Calculated properties

## gaseous GeCl2(NMe2)⁺, cation of: dichloro(dimethylamido)germanium
ωB97M-V//ωB97X-D3(BJ) results
spin multiplicity of the lowest electronic state: 1

## single Cl-for-O substitution in an amorphous oxide with cation composition In:Ga:Zn = 5:1:3, charge +1, as a chloride ion, with Cl bonded to Zn at 2.48 Å, In at 2.51 Å, In at 2.55 Å
r2SCAN results
remark: a learned potential made the glass
maximum harmonic wavenumber ν̃_max of the defect atoms, host held fixed: 292 cm^-1
Bader charge on that Cl atom: -0.63 e

## P in place of one Si atom 2.6 Å below the Si/Ti-terminated Ti5Si3(0001) surface
rev-vdW-DF2 results
remark: this method missed its lab check on pure metals
reaction energy of P-for-Si substitution by PH3 gas, with 3/2 H2(g) and solid Si as by-products: -1.35 eV
segregation energy E_seg with respect to the same type of site at a depth of 5.1 Å (negative if this site is favoured): 0.01 eV

## 4H-silicon carbide [P6_3mc], interstitial oxygen (O(i)), net spin 1 μB at charge -1 and 0 μB at charge -2, in a metastable form at charge -1
DD-r²SCAN + one-dimensional multiphonon theory with HSE06 coupling results
remark: one charge is never the lowest (negative U); the carrier changes its orbital on the way; such values missed their lab check badly, and real capture can be far faster
σn(T = 300 K) for direct multiphonon capture of an electron at a defect of charge -1: 1.5e-21 cm²

## amorphous In-Ga-Zn oxide (In:Ga:Zn = 3:1:2), 96 O atoms, defect-free, quenched sample 2
r2SCAN results
remark: not checked against measurements; a learned potential made the glass
initial-state O 1s core-electron binding energy (CEBE) relative to the mean of all O atoms, averaged across the 15 with bonds to 3 In and 1 Zn: 0.05 eV
initial-state O 1s core-electron binding energy (CEBE) relative to the mean of all O atoms, averaged across the 5 with bonds to 4 In: 0.05 eV
average initial-state O 1s binding energy shift of the 3 atoms coordinated by 1 In, 2 Ga and 1 Zn relative to the overall O average: 0.22 eV
average initial-state O 1s binding energy shift of the 5 atoms coordinated by 1 In, 1 Ga and 1 Zn relative to the overall O average: -0.27 eV
average initial-state O 1s binding energy shift of the 7 atoms coordinated by 1 In, 1 Ga and 2 Zn relative to the overall O average: 0.16 eV
initial-state O 1s core-electron binding energy (CEBE) relative to the mean of all O atoms, averaged across the 4 with bonds to 1 In and 3 Zn: 0.12 eV

## bare Si(001)-2×1 surface, reaction Ge2H6(g) → Ge2H5* + H* (dissociative adsorption) at neighbouring atoms of two dimers in one row (bare Si and bare Si), 2.36 nm² cell
r²SCAN+rVV10 results
remark: this method missed its lab check on barriers
activation energy from the adsorbed state: 0.19 eV
transition-state energy relative to the separated reactants: -0.53 eV
reverse barrier: 1.93 eV
energetic span of the reaction path (largest rise from any state to a later one): 0.19 eV

## a-Ga-Zn-O (cation ratio Ga:Zn = 1:1), Ga atom (bonded to 4 O at 1.83 to 1.95 Å), defect-free, quenched sample 1
HSE06 on r²SCAN geometries results
remark: such values missed their lab check; a learned potential made the glass
NQCC C_Q for Ga-71: -19.1 MHz

## amorphous InGaZnO4 of low density (4.75 g/cm³), O atom (bonded to 2 In and 1 Ga; to 3 In and 1 Ga without the defect; 3.29 Å from the defect) at an O vacancy holding two H (charge +2; as one H on metal and a hydroxyl; the missing O was bonded to 2 In and 1 Ga; nearest metals Ga at 1.7 Å, In at 2.0 Å, In at 2.4 Å, Ga at 3.3 Å and Zn at 3.8 Å)
LAK on r²SCAN geometries results
remark: such values missed their lab check; a learned potential made the glass
¹⁷O quadrupolar coupling constant C_Q: -3.71 MHz

## Pd solute at the Σ5(310)[001] STGB in fcc Cu, substituting for Cu 1.6 Å from the boundary plane, one solute atom per 0.81 nm²
r2SCAN results
remark: this method missed its lab check
solute segregation energy, referenced to a substitutional site in bulk Cu (negative values favour segregation): -0.08 eV

## vacuum-separated ZrO2 (011) slab containing 8 cation planes and constructed from the non-centrosymmetric orthorhombic structure (space group Pca2_1), polar axis c, 1×2 cell, with 3 × (OH⁻ added on the positive face and H⁺ added on the negative face) per 76 Å² cell
r²SCAN+rVV10 results
remark: not checked against measurements; it may have no barrier to the lower form; only metastable
(d_1,2 − d_bulk)/d_bulk for cation planes numbered from the +P face: -14.7 %
(d_2,3 − d_bulk)/d_bulk for cation planes numbered from the +P face: 6.3 %
(d_3,4 − d_bulk)/d_bulk for cation planes numbered from the +P face: -3.6 %
(d_4,5 − d_bulk)/d_bulk for cation planes numbered from the +P face: -1.4 %
(d_5,6 − d_bulk)/d_bulk for cation planes numbered from the +P face: -1.1 %
(d_6,7 − d_bulk)/d_bulk for cation planes numbered from the +P face: 2.2 %

## clean (110) surface of molybdenum, Mo(CO)6 adsorbed on a full inhibitor layer of trimethylamine (bound by NMe3 → C3H8N* + ½ H2; 3.3 per nm²), 1.54 nm² cell
transition-state theory on r²SCAN+rVV10 results
remark: not checked against measurements; it binds more strongly between the inhibitors; with estimated vibrations
Arrhenius Ea for molecular desorption at 250 °C: 0.39 eV
log10(ν_des / s⁻¹) for desorption of the intact molecule at 250 °C: 16.4
lg(k_des/s⁻¹), molecular desorption, T = 150 °C: 11.7
lg(k_des/s⁻¹), molecular desorption, T = 250 °C: 12.6

## Ni2Si [Pnma], neutral Si vacancy, removed Si referred to the pure element
RPBE on rescaled r²SCAN geometries results
remark: not checked against measurements
E_form: 1.8 eV